Calculated properties

Q: What does r2SCAN give for bromine hopping between interstitial positions in tantalum mononitride in P-62m, No. 189 (kick-out ground state Br_N, highest-energy saddle point along [001], nearest neighbours of Br: 5 Ta, 6 N, N host atoms displaced from lattice positions)?
A: The Bader charge of Br is -0.81 e and the Bader volume of Br is 16.4 Å³.

Task: estimate the r2SCAN+rVV10 result for the reaction GeH3CH3(g) → GeH2CH3* + H* (dissociative adsorption) at neighbouring atoms of two dimers in one row (bare Ge and bare Ge) on clean Ge(001)-(2×1) surface (cell cross-section 2.56 nm² parallel to the surface).
Answer: Ge-Ge distance at the transition state (a bond that the reaction forms) 2.93 Å, H-Ge distance at the transition state (a bond that the reaction forms) 1.74 Å, Ge-H distance at the transition state (a bond that the reaction breaks) 1.83 Å and lower bound on the transition state's imaginary frequency 193 cm-1

Q: What does r2SCAN+rVV10 give for the band of the rock of CH3 bonded to N (2 modes per cell) at the reacting site after the step NMe2* → NMe* + CH3* (earlier: NMe2 is adsorbed alone) on bare Mo(110) (1.1 nm² cell) (remark: such values missed their lab check in r2SCAN+rVV10; the product may have lower forms)?
A: The harmonic wavenumber (intensity-weighted mean) is 1103 cm-1 and the harmonic wavenumber with D in place of H is 865 cm-1.

Task: estimate the HSE06 result for a near-interface carbon interstitial in SiO2/4H-SiC(11-20) (0.7 Å into the amorphous SiO2 from interface 2, bonded to 1 C + 1 O at charge +2, bonded to 1 C + 1 O + 1 Si at charge -2) (remark: one site in one model; a metastable level; this method missed its lab check).
Answer: transition level above valence band of 4H-SiC (+2/+1) 1.72 eV, transition level below conduction band of 4H-SiC (+2/+1) 1.41 eV, transition level above valence band of amorphous SiO2 (+2/+1) 3.84 eV, transition level below conduction band of amorphous SiO2 (+2/+1) 3.63 eV, transition level above valence band of 4H-SiC (+1/0) 0.34 eV and transition level below conduction band of 4H-SiC (+1/0) 2.80 eV

Q: What does RPBE//rev-vdW-DF2 give for Co(CH2CHCH)(CO)3(a) → Co(CO)3(a) + CH2CHCH(a), CoSi2(110), Co/Si termination (remark: this method puts whole depositions too far uphill)?
A: The reaction energy (each species adsorbed separately) is -1.53 eV.

Task: estimate the r2SCAN result for hafnium at the Σ5 (210)[001] symmetric tilt grain boundary in fcc copper (Cu substitutional site, 2.6 Å off the boundary plane, 1 solute/0.86 nm²) (remark: this method missed its lab check).
Answer: segregation energy from a substitutional site in bulk Cu (negative if bound) -0.26 eV

Task: estimate the r2SCAN result for one impact of a neutral 75 eV Ar atom on chlorine-terminated silicon (100) in the 2×1 reconstruction (one Cl at each end of every dimer) (θin = 0°, aimed 0.1 Å from the topmost atom, here Cl, along a line 0.10 Å from Cl 1.9 Å above the top and 0.67 Å from Si in the top level, surface at 0 K) (remark: not checked against measurements; the slab is thin for this impact; not converged with the k-mesh; a longer run might end differently; one trajectory, not a mean).
Answer: lasting energy change (of the relaxed slab and whatever left it, at rest, over the untouched slab and the free projectile) 17.73 eV

Q: What does r2SCAN+rVV10 give for monolayer AlInSeTe2 in the α-In2Se3 structure (bottom to top: Te-Al-Se-In-Te) (coherent reversal at constant lattice from tetrahedral-bottom, octahedral-top, s = all-atom path length, polar form with tetrahedral site at bottom) (remark: not checked against measurements)?
A: The height of the middle anion above the metals' mean at s = 2.42 Å is -0.11 Å, the height of the middle anion above the metals' mean at s = 2.78 Å is -0.21 Å, the height of the middle anion above the metals' mean at s = 3.13 Å is -0.31 Å, the height of the middle anion above the metals' mean at s = 3.42 Å is -0.38 Å, the height of the middle anion above the metals' mean at s = 3.88 Å is -0.47 Å and the height of the middle anion above the metals' mean at s = 4.24 Å is -0.52 Å.

Task: estimate the harmonic transition-state theory on RPBE//rev-vdW-DF2 result for the reaction Rh(MeCp)(chd)* + O* → Rh(cyclo[CH2CHCHCHCHCH])(MeCp)* + OH* on Rh(111) precovered with 7.6 O per nm² (1.57 nm² cell, chd: 1,3-cyclohexadiene) (remark: includes a transfer of charge that depends on the cell, and is probably overstated; the layer has a lower arrangement that the search missed; the layer rearranges into a higher form than its reference, and a lower one may exist; the search may have missed a lower arrangement of the layer; may be too fast, as any rise to the separated fragments isn't counted).
Answer: log10 of the forward rate constant in s⁻¹ (200 °C, per site at unit coverages) 7.1, log10 of the forward rate constant in s⁻¹ (300 °C, per site at unit coverages) 8.1 and log10 of the forward rate constant in s⁻¹ (400 °C, per site at unit coverages) 8.8

Q: What does LAK on r2SCAN geometries give for an O atom (bonded to 3 In; 3.08 Å from the defect) at an O vacancy (charge 0; the missing O was bonded to 2 In, 1 Ga and 1 Zn; nearest metals Zn at 1.7 Å, In at 2.1 Å, In at 2.1 Å, Ga at 2.5 Å and In at 3.3 Å) in a-InGaZnO (In:Ga:Zn = 1:2:1) (remark: such values missed their lab check; a learned potential made the glass)?
A: The quadrupole coupling C_Q of ¹⁷O is 4.84 MHz.

Q: What does rev-vdW-DF2 give for Al(C2H5)Cl2 on the Al-terminated (100) surface of NiAl (remark: this method missed its lab check on binding energies)?
A: The harmonic free energy of adsorption at 10 Pa (200 °C) is -1.26 eV, the harmonic free energy of adsorption at 10 Pa (300 °C) is -0.99 eV and the harmonic free energy of adsorption at 10 Pa (400 °C) is -0.72 eV.

Q: What does HSE06 on r2SCAN geometries give for an O atom (bonded to 1 In, 1 Ga and 2 Zn; 3.53 Å from the defect) at interstitial H (charge -1; as H on metal; nearest metals Zn at 1.6 Å, Zn at 1.7 Å, Ga at 3.0 Å, Ga at 3.1 Å and Zn at 3.6 Å) in a-InGaZnO (In:Ga:Zn = 1:1:4) (remark: such values missed their lab check; a learned potential made the glass; usually not the lowest form at this charge)?
A: The quadrupole coupling C_Q of ¹⁷O is 3.65 MHz.